First-principles data

DFT (PBE) predicts that HfZrSn2Se8 (C2) (-3% biaxial strain in the (010) plane, other dimensions held) has an electron effective mass m* of 0.58 m_0.